According to PET-OMat-S (machine-learned potential), PbHgSSe (P3m1) has a C11 of 46.42 GPa, a C12 of 25.00 GPa, a C13 of 20.48 GPa, a C33 of 33.03 GPa and a C44 of -7.31 GPa.
At the HSE06 level, Mg2ZrTaN4 (Imma) (Imma order with 62% unlike pairs) (remark: doubtful: it includes the strain energy of another functional's geometry) shows a formation energy of -1.27 eV/atom.
At the r2SCAN level, ScTiCu (Cmmm) shows an average DOS within approximately ±0.2 eV of the Fermi level of 1.101 states/eV per atom, a spin polarization near E_F of -42.98 % and a largest single-site spin moment (m_max) of 0.546 Bohr magnetons.
At the PBEsol level, SmZn2Ge2 (I4/mmm) shows a volume of 18.7 A^3/atom.
According to PET-MAD-S 1.6 (machine-learned potential), LaGaSbBi (C2221) has a volume of 29.0 A^3/atom.
At the HSE06 level, WPd3 (Pm-3n) shows a volume of 15.0 A^3/atom.
According to GLLB-SC, C7H6P2 (P21) has a calculated smallest direct gap of 3.761 eV.
At the MACE-MPA-0 (machine-learned potential) level, Mg2SiSe4 (P-3m1) shows a C44 of 17.48 GPa, a Poisson's ratio (Hill) of 0.342, a speed of sound (longitudinal, polycrystalline) of 3.875 km/s, an isotropic aggregate V_S of 1.899 km/s and a θ_D^el of 219.1 K.
At the HSE06 level, BeCd5Te6 (P3m1) shows a volume of 33.2 A^3/atom.
At the TPSS level, TiVO4 (I-4m2) shows a calculated band-gap energy of 0.00 eV.
At the PBEsol level, CoCu2Pt2Pd4 (Imm2) shows a net magnetic moment μ of 0.35 μB per atom.
At the SevenNet-l3i5 (machine-learned potential) level, Hf3Sn2 (P4/mbm) shows a bulk modulus of 118 GPa.